Computed values

| Crystal | Symmetry | System | Functional | Remark | Result |
|---|---|---|---|---|---|
| ScPtGaAl(010) slab | Cmc21, no. 36 | film 9.7 angstroms in thickness | DFT-PBEsol | - | work function 3.57 eV |
| Ca2Pt3CuAl4 | P-4m2 | neutral Ca-on-Pt antisite (5-fold site), 30-atom cell | DFT-PBEsol | doubtful: it relaxed to a cell whose proportions differ from the given one's by over 8% | density of states within about 0.4 eV of the Fermi level 0.505 states/eV per atom |
| PtPS(001) slab | P213, no. 198 | film 11.6 angstroms in thickness | DFT-HSE06 | - | calculated band gap 0.41 eV |
| CrAl(110) slab | P4/nmm, no. 129 | film 12.6 angstroms in thickness | DFT-PBEsol | - | work function 4.68 eV |
| Rh2Ni2AsP | P4mm | - | PET-OMat-S (machine-learned potential) | - | volume 12.7 Å³/atom |
| SrMgPd2Ga | I-4m2, no. 119 | - | DFT-r2SCAN | - | volume 20.9 Å³/atom |
| Sc2PBi | P63/mmc | (11-20) surface, 5.7 Å film | DFT-HSE06 | - | ionization energy 4.41 eV |
| In2GaPSb2 | P3m1, no. 156 | neutral V_Sb (next to 3 Ga and 1 In), 24 atoms per supercell | DFT-HSE06 | - | calculated gap between filled and empty levels 0.000 eV |
| NaLi3S4 | C222 | - | optB88-vdW | - | volume 23.2 Å³/atom |
| KAg2FeV2O8 | P-3, no. 147 | neutral antisite vanadium on the Ag sublattice, 42 atoms per supercell | DFT-HSE06 | not the ground state; doubtful | calculated widest gap near the Fermi level 1.423 eV |
| SrCu2O3 | Pmmn, no. 59 | H_O (6-fold site), substitution level 1/24 | DFT-PBEsol | - | lattice constant a 3.927 Å; lattice constant b 11.34 Å; lattice constant c 3.501 Å; mean distance from the doped site to its 2 nearest neighbours 1.743 Å; change in volume per atom -0.114 % |
| CoCu2Al4(110) slab | C2/m, no. 12 | film 7.9 angstroms in thickness | DFT-HSE06 | - | calculated band gap 0.00 eV |
| NaCrSe2(11-20) slab | R3m, no. 160 | film 9.3 angstroms in thickness | HSE03 | - | net magnetic moment 0.75 μB/atom |
| Al2AsSb | P3m1, no. 156 | - | DFT-r2SCAN | - | lattice constant a 4.180 Å; lattice constant c 13.79 Å |
| BaLaNO(11-20) slab | R3m, no. 160 | film 7.5 angstroms in thickness | DFT-HSE06 | - | mean distance to the nearest neighbour 2.326 Å; distance between the film's outermost nuclei 5.905 Å; shortest distance between two atoms 2.242 Å |
| Cs2Te3 | Immm | - | DFT-r2SCAN | - | hole mass (harmonic mean over directions) 1.409 m_e |